## Mg2AuO2Cl (R-3m)
r²SCAN results
net magnetic moment μ: 0.00 μB/atom

## Hg3K2MoNa2S8 (P2)
HSE06 results
calculated band-gap energy: 1.70 eV

## BaGe6N8 (Imm2)
r²SCAN results
calculated density: 5.29 g cm⁻³
energy relative to competing phases: 154 meV/atom
cohesive energy per atom: 4.44 eV atom⁻¹

## Sc2PdGe6 (Cmce)
BEEF-vdW results
net magnetic moment μ: 0.00 μB/atom

## AlGa2Ru2 (001) (I4/mmm), slab: large
r²SCAN results
CO adsorption energy (r2SCAN): -0.39 eV

## Ag3Ga4Mg8Se16Tl (Imm2)
HSEsol results
calculated band gap including spin-orbit coupling: 1.46 eV
calculated density: 4.59 g cm⁻³
energy relative to competing phases: 50 meV/atom

## AgKMgO4Sn (011) (P2_1/c)
r²SCAN results
surface energy γ: 0.86 J/m²

## AlGePt2 (P2_1/c)
r²SCAN results
calculated density: 12.72 g cm⁻³
cohesive energy per atom: 5.48 eV atom⁻¹
N(EF): 0.189 per eV per atom